Calculated properties

Compound	Case	Theory	Remark	Result
BuNH2 adsorbed on β-Si3N4(0001) with 6.0 F and 6.0 NH per nm²	coverage 0.67 per nm², intact	ωB97M-V//r2SCAN+rVV10	not checked against measurements	binding energy to the surface (negative if bound) -0.64 eV
CH2 adsorption on OH- and H-covered Si(100)-2×1, one OH and one H per dimer, all OH on the same side of the row	coverage 0.85 per nm², intact	RPBE-D3//r2SCAN+rVV10	not checked against measurements; at best metastable, as a reacted form is lower in r2SCAN+rVV10; a bond of the surface opens	binding energy to the surface (negative if bound) -1.85 eV
SiMe3(NHSiMe3) adsorbed on dried amorphous SiO2, with strained, exposed Si and 1.4 free OH per nm²	coverage 0.69 per nm², intact	rev-vdW-DF2//r2SCAN+rVV10	the same calculation in r2SCAN+rVV10 missed its lab check; one small patch, and a learned potential made the glass; the surface is metastable, as it has a lower form	binding energy to the surface (negative if bound) -1.61 eV
InMe3 adsorbed on a free monolayer of MoS2, with one top S in 16 missing	coverage 0.72 per nm², intact	HSE06-D3//r2SCAN+rVV10	not checked against measurements	binding energy to the surface (negative if bound) -0.91 eV
PhSH adsorbed on hydroxylated monoclinic ZrO2(-111), with 4.5 bridging OH per nm²	coverage 0.75 per nm², intact	r2SCAN+rVV10	not checked against measurements; at best metastable, as a reacted form is lower in r2SCAN+rVV10	binding energy to the surface (negative if bound) -1.11 eV
Sn(C5H7O2)2 on hydroxylated α-Al2O3(0001) with 15.3 bridging OH per nm²	coverage 0.73 per nm², intact	rev-vdW-DF2//r2SCAN+rVV10	not checked against measurements	binding energy to the surface (negative if bound) -1.32 eV
MoO2Cl2 adsorption complex on Si0.5Ge0.5(100)-(2x1) at an hydrogen coverage of one atom per dimer atom	coverage 0.82 per nm², intact	HSE06-D3//r2SCAN+rVV10	not checked against measurements; one random arrangement of the alloy; at best metastable, as a reacted form is lower in r2SCAN+rVV10	binding energy to the surface (negative if bound) -0.67 eV
EtNH2 adsorbed on bare Mo(110)	coverage 0.89 per nm², intact	vdW-DF2	the same calculation in r2SCAN+rVV10 missed its lab check	binding energy to the surface (negative if bound) -1.04 eV
O* on clean NiO(100)	coverage 0.73 per nm²	RPBE-D3//r2SCAN+rVV10	not checked against measurements; no Hubbard U	binding energy to the surface (negative if bound) -2.79 eV; adsorption energy referenced to half a gas-phase O2 molecule 0.10 eV
ZrCp(NMe2)3 adsorbed on bare InP(110)	coverage 0.68 per nm², intact	rev-vdW-DF2//r2SCAN+rVV10	the same calculation in r2SCAN+rVV10 missed its lab check	binding energy to the surface (negative if bound) -1.20 eV
RuCp2 adsorbed on bare β-Ga2O3(010)	coverage 0.73 per nm², intact	HSE06-D3//r2SCAN+rVV10	not checked against measurements; the surface is metastable, as it has a lower form	binding energy to the surface (negative if bound) -1.23 eV
AsH3 on an otherwise clean Cu(111) surface	coverage 1.14 per nm², intact	RPBE	the same calculation in r2SCAN+rVV10 missed its lab check	binding energy to the surface (negative if bound) -0.12 eV